Computed values

## tetragonal B4Ho (P4/mbm), electrons
r2SCAN+SOC results
remark: The undoped crystal's own electrons and holes change the coefficient by 10 μV/K or more up to 10²¹ per cm³ at 300 K, up to 10²¹ at 600 K and up to 10²¹ at 900 K, and the second set's often at heavier doping and lower temperature too. Those values, of which some even have their sign reversed, hang on the overlap, and on giving electrons and holes the same relaxation time. r2SCAN can close a real gap
S at carrier concentration 1e+18 cm⁻³ and T = 300 K: 2 μV/K
S at carrier concentration 1e+19 cm⁻³ and T = 300 K: 2 μV/K
S at carrier concentration 1e+20 cm⁻³ and T = 300 K: 2 μV/K
S at carrier concentration 1e+21 cm⁻³ and T = 300 K: -3 μV/K